Simulation summary

According to transition-state theory on optB88-vdW//r2SCAN+rVV10, (benzene)(1,3-cyclohexadiene)ruthenium adsorbed on a full inhibitor layer of butanethiol (bound by BuSH → C4H9S* + ½ H2; 6.1 per nm²), less one molecule per cell, on bare Cu(111) (1.48 nm² cell) (remark: not checked against measurements; with estimated vibrations) has a log10 of the rate coefficient for molecular desorption in s⁻¹ at 150 °C of 10.0, a log10 of the rate coefficient for molecular desorption in s⁻¹ at 250 °C of 11.6 and a log10 of the rate coefficient for molecular desorption in s⁻¹ at 350 °C of 12.6. At the transition-state theory on HSE06-D3(BJ)//r2SCAN+rVV10 level, MoCl5 adsorbed on a full inhibitor layer of trimethoxy(propyl)silane (bound by Si(nPr)(OMe)3 + H* → SiC5H13O2* + CH4O; 2.0 per nm²) on amorphous WO3 with 4.1 OH per nm² (a model of tungsten's native oxide) (1.46 nm² cell) (remark: not checked against measurements; one patch of a glass that a learned potential made; with estimated vibrations) shows a log10 of the rate coefficient for molecular desorption in s⁻¹ at 250 °C of 11.5 and a log10 of the rate coefficient for molecular desorption in s⁻¹ at 400 °C of 12.6. According to transition-state theory on rev-vdW-DF2//r2SCAN+rVV10, HfCl4 adsorbed on a full inhibitor layer of phenol (bound by phenol + OH* → C6H5O* + H2O; 4.1 per nm²) on a-SiO$_{2}$ with a surface OH coverage of 4.1 per nm² (A = 1.45 nm² per cell) (remark: not checked against measurements; one patch of a glass that a learned potential made; the slab has a lower form; with estimated vibrations) has a log10 of the rate coefficient for molecular desorption in s⁻¹ at 150 °C of 12.3. At the transition-state theory on optB88-vdW//r2SCAN+rVV10 level, tetrakis(dimethylamido)zirconium adsorbed on a full inhibitor layer of butanethiol (bound by BuSH → C4H9S* + ½ H2; 6.1 per nm²), less one molecule per cell, on W(110) (clean surface) (A = 1.48 nm² per cell) (remark: not checked against measurements; the reference layer relaxed to a lower form; with estimated vibrations) shows a log10 of the rate coefficient for molecular desorption in s⁻¹ at 150 °C of 9.6, a log10 of the rate coefficient for molecular desorption in s⁻¹ at 250 °C of 11.4 and a log10 of the rate coefficient for molecular desorption in s⁻¹ at 350 °C of 12.6.